DFT results

gaseous MgCl(NEt2)⁺, doublet, cation of: chloro(diethylamido)magnesium
functional: ωB97X-D3(BJ)
distance between the magnesium and chlorine atoms: 2.134 Å
distance between the magnesium and nitrogen atoms: 2.033 Å
Cl–Mg–N angle: 179 degrees

gaseous MgCl(OSiMe3)⁻, doublet, anion of: chloro(trimethylsiloxo)magnesium
functional: ωB97X-D3(BJ)
distance between the magnesium and chlorine atoms: 2.315 Å
distance between the magnesium and oxygen atoms: 1.873 Å
Cl–Mg–O angle: 113 degrees

gaseous MgCl⁻, singlet, anion of: magnesium monochloride
functional: ωB97X-D3(BJ)
distance between the magnesium and chlorine atoms: 2.375 Å

gaseous MgCl(SMe)⁺, doublet, cation of: chloro(methanethiolato)magnesium
functional: ωB97X-D3(BJ)
distance between the magnesium and chlorine atoms: 2.126 Å
distance between the magnesium and sulfur atoms: 2.456 Å
Cl–Mg–S angle: 166 degrees